{"formula": "rhombohedral KTlO₂", "sg": "R-3m", "xc": "GW (G₀W₀@r2SCAN)", "calculated direct band gap [eV]": 2.166}